According to r2SCAN meta-GGA, aluminum at the Σ3 (111) coherent twin boundary with a [1$\bar{1}$0] tilt axis in fcc copper (dopant on Cu site, 1.51 dopant atoms/nm²) (remark: the solute's site lies off the boundary plane) has a smallest distance between an aluminum atom and any copper atom of 2.54 Å, a net Bader charge of the Al solute atom of 1.75 e and a dilation normal to the GB plane relative to the clean GB of 0.02 Å.